| crystal | space group | case | functional | remark | top optical phonon [cm⁻¹] |
|---|---|---|---|---|---|
| AcMgGeBr | R-3m, No. 166 | P = 1 GPa | r²SCAN+D3(BJ) | without LO-TO splitting | 286 |
| Al2BaSe2Te2 | Cccm, No. 66 | uniaxially strained by -1% along [100] | DFT (PBEsol) | without LO-TO splitting | 396 |
| NiHfGe | P6_3mc, No. 186 | - | PET-OMat-S (machine-learned potential) | without LO-TO splitting | 250 |
| Sn2TiHf3 | Fmm2, No. 42 | constrained to the Hf3TiGe2 lattice | r2SCAN meta-GGA | without LO-TO splitting | 346 |
| CdPb2SSe2 | Imm2, No. 44 | - | PET-MAD-S 1.6 (machine-learned potential) | without LO-TO splitting | 188 |
| PtSnTiSe6 | P312, No. 149 | - | r²SCAN+rVV10 | without LO-TO splitting | 239 |
| CuRb2Cs3Sb2 | R-3m, No. 166 | - | DFT (PBEsol) | without LO-TO splitting | 235 |
| H4SnNBr3 | R3, No. 146 | - | HSE06 hybrid DFT | without LO-TO splitting | 3457 |
| fluorite-type PtSn2 | Fm-3m | -1% biaxial strain in the (111) plane | DFT (PBEsol) | without LO-TO splitting | 147 |
| ZnPdLa2As2O2 | P-4m2, No. 115 | - | r2SCAN meta-GGA | without LO-TO splitting | 419 |
| Zn3BeTeS3 | R3m, No. 160 | - | r2SCAN meta-GGA | without LO-TO splitting | 497 |
| Ba4SbAs | P4/mmm | - | DFT (PBEsol) | without LO-TO splitting | 127 |